According to r2SCAN, oxygen vacancy (V_O) close to the interface between amorphous Al$_2$O$_3$ and amorphous SiO$_2$ (1.2 Å into the amorphous Al2O3 from interface 2, at a site bonded to 2 Al) (remark: one site in one model; includes a wider rearrangement of the stack; not converged with the cell's size; a lower structure may be missing; the same calculation in HSE06 missed its lab check) has a +2/0 trap level above the valence band edge of amorphous Al$_2$O$_3$ of 1.84 eV.